In on GaN(0001) by r²SCAN with HSE06 band edges (remark: this method failed its lab check) -> Schottky barrier to the conduction band 1.01 eV, Schottky barrier to the valence band 2.14 eV
MoP(0001)/rhombohedral MoS2(0001) stack by r²SCAN+rVV10 -> shortest interatomic distance across the interface 2.43 Å, potential step due to the interface dipole -0.59 eV